With RPBE//rev-vdW-DF2, we obtain for the reaction SiHCl2* → SiHCl* + Cl* on Rh(211) (remark: not checked against measurements) a reaction energy with each species adsorbed separately of -0.78 eV. With HSE06, we obtain for Al in an interstitial position in zincblende ZnTe (remark: a lower state may be missing; the guest may have taken a host atom's site; this method missed its lab check on levels) a no-phonon line energy for electron trapping by the defect in charge state +2 of 1.66 eV, a relaxation energy for electron capture in charge state +2 of 0.32 eV, a mean phonon energy of the q → q − 1 electron-capture transition with q = +2 of 21 meV, a lower-bound Huang-Rhys factor for capture of an electron by the defect with charge +2 of 15.6, a classical CC-diagram barrier to nonradiative electron trapping by a defect of charge +2 of 1.39 eV and a luminescence peak if a centre of charge +2 captures an electron radiatively of 1.34 eV. Calculations on Pca2_1 HfO$_2$:(Y,Gd) with 3.12% Y and 3.12% Gd on the cation sublattice and 1.56% charge-compensating V_O on the O sublattice (stress-free, one quasi-random Hf30YGdO63 cell, uniform polarization reversal through the tetragonal structure) with r2SCAN+rVV10 (remark: not checked against measurements; the tetragonal structure is distorted) yield a switching barrier E$_b$ of 69.5 meV per formula unit, a relative energy of the reversed state (initial state = 0, dopants not redistributed) of 21.4 meV per formula unit and a P$_s$ = ΔP/2 along the c axis of 49.1 μC/cm2. With r2SCAN, we obtain for Y on Si's site in 4H-SiC [P63mc] (in its lowest form at each charge) (remark: the spin is unsure; one charge would lose its carrier to a band; not checked against measurements) a (1+/0) defect level above the top of the valence band of -0.04 eV, a linear pressure coefficient of ε(+1/0) − E$_{VBM}$ of 2 meV/GPa and a d(E$_C$ − E$_T$)/dp, +1/0 level of 0 meV/GPa.